We ran r²SCAN on Sr2BaCd3Pb2Te8 (space group C2/m) and found that its hole conductivity effective mass (directional harmonic mean) is 0.446 mₑ.

When RbGeVCl6 (space group P312) is calculated with GGA-PBEsol, the formation enthalpy is -1.33 eV per atom.

We ran r²SCAN on AgF2H (space group R-3m) and found that its theoretical max. energy gap near EF is 1.932 eV and its theoretical E_gap (HOMO-LUMO) is 1.932 eV.

We ran HSE on a (0001) slab of Pt2Te (space group P63/mmc) (17.4-Å-thick slab) and found that its DOS within ~0.2 eV of EF is 0.268 states/eV per atom.

We ran r²SCAN on La2RhAl4Ge2 (space group I4/mmm) and found that its formation enthalpy is -0.83 eV per atom.

When a (110) slab of LaY3Ag2 (space group P4/mmm) (5.1-Å-thick slab) is calculated with r²SCAN, the workfunction is 3.05 eV.

When a (11-20) slab of TiAuAl (space group P63/mmc) (6.6-Å-thick slab) is calculated with r²SCAN, the workfunction is 4.73 eV.

We ran r²SCAN on Zr2VMnGe2 (space group P-4m2) (remark: doubtful) and found that its DOS within ~0.2 eV of EF is 0.391 states/eV per atom, its spin polarization near EF is -2.73 % and its largest on-site spin moment is 3.009 μB.